{"compound": "A15 Mo3Sn", "space_group": "Pm-3n", "system": "+1.6% biaxial strain in the (110) plane", "method": "PET-MAD-S 1.6 (machine-learned potential)", "frequency of the lowest Γ-point optical mode (negative values denote imaginary frequencies) [1/cm]": 97.44}